DFT results

* Fe₇Pd (I4/mmm, tetragonal): r²SCAN E_f 0.0 eV per atom
* CoPtSi (P6₃/mmc, hexagonal): revTPSS (remark: doubtful: it includes the strain energy of another functional's geometry) E_f -0.5 eV per atom
* ZrTiSi₂Se₂ (P4mm, tetragonal): PBEsol+SOC (remark: doubtful: it includes the strain energy of another functional's geometry) E_f -1.0 eV per atom
* CrPt3Te8 (C2/m): r²SCAN+rVV10 (remark: doubtful: it includes the strain energy of another functional's geometry) E_f -0.4 eV per atom
* Ni₄Co₄Si₃Ge (Pm, monoclinic): PET-OMat-S (machine-learned potential) E_f -0.4 eV per atom
* Ta2Ni2GeSi (Pmc21): HSE06 E_f -0.6 eV per atom
* Co₄Mo₃ (I4/mmm, tetragonal): r²SCAN E_f 0.3 eV per atom
* Zn₂InP₂ (I4/mmm, tetragonal): HSE06 E_f 0.0 eV per atom
* Sc₂In₂C (R-3m, rhombohedral): PBEsol E_f -0.5 eV per atom
* ZrNbMo₂Si₂ (Pmn2₁, orthorhombic): r²SCAN E_f -0.6 eV per atom
* Ba₆Se₄S (C2/m, monoclinic): r²SCAN E_f -2.1 eV per atom
* Sc₃BiSe₂ (Immm, orthorhombic): LDA (remark: doubtful: it includes the strain energy of another functional's geometry) E_f -1.4 eV per atom
* Na2AlNiO4 (P2/m): PBEsol (remark: not the ground state) E_f -1.9 eV per atom
* Cd6SSe3Te2 (P3m1): r²SCAN E_f -0.5 eV per atom
* CuGaAs2Se6 (P-31c): r²SCAN+D3(BJ) E_f -0.1 eV per atom
* ZnCuSn₂O₆ (R3, rhombohedral): MACE-MPA-0 (machine-learned potential) E_f -1.5 eV per atom
* CsZnP (P-6m2, hexagonal): RPA@r²SCAN E_f -0.5 eV per atom
* Hf₃Te₂Se (R32, rhombohedral): HSE06 E_f -1.0 eV per atom
* BaLa₂SnO₆ (R-3, rhombohedral): MACE-MPA-0 (machine-learned potential) E_f -2.9 eV per atom
* Sr₂RhPt₃Si₄ (P-4m2, tetragonal): r²SCAN+rVV10 E_f -1.0 eV per atom
* La2Ni3MnSi4 (P-4m2): r²SCAN E_f -0.7 eV per atom
* TaRuCoAl₉ (R3, rhombohedral): PET-OMat-S (machine-learned potential) E_f -0.2 eV per atom
* Cr₂Cu₃Ge (P6₃/mmc, hexagonal): SevenNet-0 (machine-learned potential) (remark: not the ground state) E_f 0.1 eV per atom
* K₂TlPO₄ (Imm2, orthorhombic): HSE06 E_f -2.1 eV per atom
* CsCrSO₆ (P312, trigonal): r²SCAN E_f -1.5 eV per atom
* Ni₂SnCuIn₂ (P3m1, trigonal): r²SCAN (remark: doubtful: it includes the strain energy of another functional's geometry) E_f 0.1 eV per atom
* Mg₂PbBe₂Te₅ (R3m, rhombohedral): r²SCAN E_f -0.6 eV per atom
* MgCo₄Ga₃ (P4/mmm, tetragonal): rVV10 E_f -0.2 eV per atom
* Zr2NbSe3Te3 (P3m1): HSE06 (remark: doubtful: it includes the strain energy of another functional's geometry) E_f -1.1 eV per atom
* Y₂ScInN₄ (Pmmm, orthorhombic): PET-MAD-S 1.6 (machine-learned potential) E_f -1.5 eV per atom
* Fe₂Al₂Si (P-3m1, trigonal): mBEEF E_f -0.2 eV per atom
* In₂Ga₃As₂Bi₃ (Imm2, orthorhombic): SevenNet-0 (machine-learned potential) E_f -0.1 eV per atom